Calculated properties

gaseous Fe(CO)3(NH3), name: amminetricarbonyliron; binary-encounter-Bethe (BEB) theory on G0W0 levels//ωB97X-D3(BJ) (remark: not checked against measurements); total electron-impact ionization cross section at 50 eV 15.5 Å²; total electron-impact ionization cross section at 70 eV 17.1 Å²; total electron-impact ionization cross section at 100 eV 17.5 Å²; total electron-impact ionization cross section at 200 eV 15.2 Å²; total electron-impact ionization cross section at 500 eV 9.68 Å²; total electron-impact ionization cross section at 1000 eV 6.08 Å²
gaseous In(NH3), name: ammineindium; binary-encounter-Bethe (BEB) theory on G0W0 levels//ωB97X-D3(BJ) (remark: not checked against measurements); total electron-impact ionization cross section at 50 eV 9.42 Å²; total electron-impact ionization cross section at 70 eV 9.37 Å²; total electron-impact ionization cross section at 100 eV 8.80 Å²; total electron-impact ionization cross section at 200 eV 6.88 Å²; total electron-impact ionization cross section at 500 eV 4.11 Å²; total electron-impact ionization cross section at 1000 eV 2.53 Å²
gaseous Al(AsH3), name: (arsine)aluminium; binary-encounter-Bethe (BEB) theory on G0W0 levels//ωB97X-D3(BJ) (remark: not checked against measurements); total electron-impact ionization cross section at 50 eV 11.0 Å²; total electron-impact ionization cross section at 70 eV 10.3 Å²; total electron-impact ionization cross section at 100 eV 9.11 Å²; total electron-impact ionization cross section at 200 eV 6.32 Å²; total electron-impact ionization cross section at 500 eV 3.36 Å²; total electron-impact ionization cross section at 1000 eV 1.95 Å²
gaseous GeH2Ph, name: dihydrido(phenyl)germanium; binary-encounter-Bethe (BEB) theory on G0W0 levels//ωB97X-D3(BJ) (remark: not checked against measurements); total electron-impact ionization cross section at 50 eV 18.1 Å²; total electron-impact ionization cross section at 70 eV 18.7 Å²; total electron-impact ionization cross section at 100 eV 17.8 Å²; total electron-impact ionization cross section at 200 eV 13.7 Å²; total electron-impact ionization cross section at 500 eV 7.82 Å²; total electron-impact ionization cross section at 1000 eV 4.70 Å²
gaseous Hf(OEt)3, name: triethoxohafnium; binary-encounter-Bethe (BEB) theory on G0W0 levels//ωB97X-D3(BJ) (remark: not checked against measurements); total electron-impact ionization cross section at 50 eV 26.8 Å²; total electron-impact ionization cross section at 70 eV 28.5 Å²; total electron-impact ionization cross section at 100 eV 27.9 Å²; total electron-impact ionization cross section at 200 eV 22.4 Å²; total electron-impact ionization cross section at 500 eV 13.3 Å²; total electron-impact ionization cross section at 1000 eV 8.09 Å²
gaseous GaMe(nBu), name: butyl(methyl)gallium; binary-encounter-Bethe (BEB) theory on G0W0 levels//ωB97X-D3(BJ) (remark: not checked against measurements); total electron-impact ionization cross section at 50 eV 18.1 Å²; total electron-impact ionization cross section at 70 eV 18.9 Å²; total electron-impact ionization cross section at 100 eV 18.3 Å²; total electron-impact ionization cross section at 200 eV 14.4 Å²; total electron-impact ionization cross section at 500 eV 8.60 Å²; total electron-impact ionization cross section at 1000 eV 5.29 Å²
gaseous SnMe3(NMe2), name: (dimethylamido)trimethyltin; binary-encounter-Bethe (BEB) theory on G0W0 levels//ωB97X-D3(BJ) (remark: not checked against measurements); total electron-impact ionization cross section at 50 eV 22.0 Å²; total electron-impact ionization cross section at 70 eV 22.9 Å²; total electron-impact ionization cross section at 100 eV 21.9 Å²; total electron-impact ionization cross section at 200 eV 17.0 Å²; total electron-impact ionization cross section at 500 eV 9.75 Å²; total electron-impact ionization cross section at 1000 eV 5.86 Å²